{"compound": "CuRhSnS4", "space_group": "Imma", "method": "DFT-HSE06", "HSE06 hole complexity factor": 2.6, "smallest principal hole effective mass (HSE06) [mₑ]": 0.55, "maximum effective mass of holes over all directions with the HSE06 hybrid functional [mₑ]": 2.15, "minimum same-k energy spacing between the topmost valence band and the next near the valence band maximum in HSE06 [eV]": 0.04, "assured hole Fermi surface complexity factor (HSE06)": 2.0, "assured hole density-of-states effective mass (HSE06) [mₑ]": 1.77}
{"compound": "stannite Cu2ZnGeS4", "space_group": "I-42m", "method": "DFT-HSE06", "HSE06 hole complexity factor": 1.8, "smallest principal hole effective mass (HSE06) [mₑ]": 0.81, "maximum effective mass of holes over all directions with the HSE06 hybrid functional [mₑ]": 0.83, "minimum same-k energy spacing between the topmost valence band and the next near the valence band maximum in HSE06 [eV]": 0.02, "assured hole Fermi surface complexity factor (HSE06)": 1.8, "assured hole density-of-states effective mass (HSE06) [mₑ]": 1.21}
{"compound": "half-Heusler titanium nickel tin", "method": "DFT-HSE06", "HSE06 hole complexity factor": 5.3, "smallest principal hole effective mass (HSE06) [mₑ]": 1.27, "maximum effective mass of holes over all directions with the HSE06 hybrid functional [mₑ]": 1.27, "minimum same-k energy spacing between the topmost valence band and the next near the valence band maximum in HSE06 [eV]": 0.00, "assured hole Fermi surface complexity factor (HSE06)": 5.3, "assured hole density-of-states effective mass (HSE06) [mₑ]": 3.86}
{"compound": "Ag3AsSe4", "space_group": "Pmn2_1", "method": "DFT-HSE06", "HSE06 hole complexity factor": 4.2, "smallest principal hole effective mass (HSE06) [mₑ]": 0.54, "maximum effective mass of holes over all directions with the HSE06 hybrid functional [mₑ]": 3.26, "minimum same-k energy spacing between the topmost valence band and the next near the valence band maximum in HSE06 [eV]": 0.00, "assured hole Fermi surface complexity factor (HSE06)": 2.0, "assured hole density-of-states effective mass (HSE06) [mₑ]": 1.40}
{"compound": "gamma-orthorhombic boron", "method": "DFT-HSE06", "HSE06 hole complexity factor": 8.1, "smallest principal hole effective mass (HSE06) [mₑ]": 0.24, "maximum effective mass of holes over all directions with the HSE06 hybrid functional [mₑ]": 2.29, "minimum same-k energy spacing between the topmost valence band and the next near the valence band maximum in HSE06 [eV]": 0.00, "assured hole Fermi surface complexity factor (HSE06)": 8.1, "assured hole density-of-states effective mass (HSE06) [mₑ]": 2.18}
{"compound": "Cu2MgSiSe3S", "space_group": "Cm", "method": "DFT-HSE06", "HSE06 hole complexity factor": 1.1, "smallest principal hole effective mass (HSE06) [mₑ]": 0.50, "maximum effective mass of holes over all directions with the HSE06 hybrid functional [mₑ]": 1.70, "minimum same-k energy spacing between the topmost valence band and the next near the valence band maximum in HSE06 [eV]": 0.04, "assured hole Fermi surface complexity factor (HSE06)": 1.1, "assured hole density-of-states effective mass (HSE06) [mₑ]": 0.89}
{"compound": "Ga4SnSb2Te", "space_group": "I-42m", "method": "DFT-HSE06", "HSE06 hole complexity factor": 1.9, "smallest principal hole effective mass (HSE06) [mₑ]": 0.31, "maximum effective mass of holes over all directions with the HSE06 hybrid functional [mₑ]": 0.31, "minimum same-k energy spacing between the topmost valence band and the next near the valence band maximum in HSE06 [eV]": 0.00, "assured hole Fermi surface complexity factor (HSE06)": 1.9, "assured hole density-of-states effective mass (HSE06) [mₑ]": 0.47}
{"compound": "Mg2Ge2As3P", "space_group": "C2", "method": "DFT-HSE06", "HSE06 hole complexity factor": 0.9, "smallest principal hole effective mass (HSE06) [mₑ]": 0.24, "maximum effective mass of holes over all directions with the HSE06 hybrid functional [mₑ]": 0.54, "minimum same-k energy spacing between the topmost valence band and the next near the valence band maximum in HSE06 [eV]": 0.15, "assured hole Fermi surface complexity factor (HSE06)": 0.9, "assured hole density-of-states effective mass (HSE06) [mₑ]": 0.35}